(041) V5C2 surface (C2/m) by r2SCAN meta-GGA -> work function 3.68 eV
Th2AsON (P3m1) by derived from a search for surface states (r²SCAN) (remark: a learned potential puts a cut that couldn't be used 0.34 J/m² lower) -> share of the crystal's semilocal gap that the face keeps 87 %
scandium oxysulfide (Sc2O2S) (P63/mmc) by r²SCAN+rVV10 -> computed band gap 2.35 eV
BaCaTe4 (P4/nbm) by the study of doping limits (r²SCAN+rVV10, against HSE06's band edges) -> n-type doping limit below the conduction-band bottom 0.44 eV, p-type doping limit above the valence-band top -1.09 eV, lower doping limit -1.09 eV